DFT results

* gaseous Nb(CF3)Cl3, name: trichloro(trifluoromethyl)niobium: ωB97M-V//ωB97X-D3(BJ) (remark: not checked against measurements) EA_adiab 3.01 eV
* gaseous InBr3(C2H4), name: tribromo(ethylene)indium: r2SCAN-D4//ωB97X-D3(BJ) (remark: not checked against measurements; another form is lower in this method) EA (adiabatic, anion made up of loosely associated fragments) 2.13 eV, anion vertical detachment energy (anion consists of loosely bound fragments) 3.39 eV